Computed values

With DFT (PBEsol), we obtain for trigonal SrCa2N2 (space group P-3m1) an effective mass of electrons of 0.26 m_0. Calculations on an atomically thin sheet of monoclinic LiTlCl4 (space group C2/m) (1-layer) with r2SCAN+D3(BJ) yield an effective mass of electrons of 0.63 m_0. Calculations on monoclinic Bi2Te2O7 (space group C2/m) with MVS yield an effective mass of electrons of 0.73 m_0. Calculations on orthorhombic ScIn3AlN5 (space group Imm2) with DFT-LDA yield an effective mass of electrons of 0.13 m_0.